r²SCAN+rVV10 gives an In4Bi3(10-4) slab (P21/m, no. 11) an electron work function of 4.2 eV.
DFT-r2SCAN gives CsK2Fe8Te8 (Immm, no. 71) a ΔHf of -0.4 eV/atom.